First-principles data

## Cd2AsPTe6 (space group Cm)
PBE+D3(BJ) results
remark: doubtful: the cell and its end members may not have kept one structure
mixing energy relative to CdPTe3 and CdAsTe3 in the C2/m structure: 2.556 meV per atom